| compound | symmetry | system | method | remark | result |
|---|---|---|---|---|---|
| ordered ZrSe1.5Te0.5 | C2/m | 2D slab, thickness of 2 layers | r2SCAN+D3(BJ) | - | ionization potential (IP) 5.30 eV |
| La2RuZn4 | P4/nmm | - | PET-OMat-S (machine-learned potential) | - | lowest ω_opt(Γ) (< 0 if imaginary) 61.04 cm-1 |
| NaLi4NBr2 | R-3m | (11-20) surface, 9.5 Å film | r2SCAN | - | calculated electronic band gap 1.67 eV |
| Al5PNAsSb2 | Cm | - | PBEsol | doubtful: the cell and its end members may not have kept one structure | Al5P2AsSb2–Al5N2AsSb2 mixing energy (Imm2 endmembers as reference) 66.48 meV/atom |